According to DFT-r2SCAN, B₄NScZr₂ [R3m, No. 160] has an energy of formation of -1.27 eV per atom. At the a fit to the RPA's screening (on r²SCAN's bands) level, the lanthanum magnesium niobium nitride LaMg₂NbN₄ [Pmn2₁, No. 31] shows an inverse range of the screening of 1.32 Å⁻¹. At the r²SCAN+rVV10 level, the (11-20) surface of TlHg3Cd3GeAs3S12 [R3] (remark: may be polar) shows a surface energy of 0.54 J/m². At the DFT-r2SCAN level, the (10-12) face of magnesium tantalum nitride MgTa₃N₄ [P6₃/mmc, No. 194] shows a work function of 3.76 eV. At the DFT-r2SCAN level, NiMn5N5 [P4/nmm] shows a density of 6.46 g/cm³, an energy above competing phases of 3 meV/atom, a cohesive energy of 4.60 eV/atom and a states at Fermi level of 0.21 per eV per atom. At the r²SCAN+rVV10 level, KGaSb4 [Pnma] shows a net moment of 0.00 μB per atom. According to strained cells' stresses (r²SCAN), the silver scandium sulfide AgScS₂ [R-3m, No. 166] (temperature: 600, bands: hse06, carriers: holes, doping: 19) has a longitudinal modulus, as AMSET was given it of 96 GPa. According to DFT-r2SCAN, LiPtCu₆ intermetallic [Fm-3m, No. 225] has a calculated band gap of 0.00 eV.